Within r2SCAN+D3(BJ), Bi2Sb2S3Te3 in Cm is found to have a V/N of 29 Å3/atom.
CdSnS3 in R-3 was studied in PBE, where its Debye characteristic temperature from elastic data equals 183.5 K.